Calculated properties

r²SCAN predicts that an N dangling bond (backed by two Si) with added H near the interface of SiO2 on Si3N4 (6.6 Å into the amorphous Si3N4 from interface 2) (remark: one site in one model; one charge is only metastable; the glass itself may hold the carrier; a lower structure may be missing; the same calculation in HSE06 missed its lab check) has an ε(+1/0) − E_VBM, a-Si₃N₄ of -0.30 eV.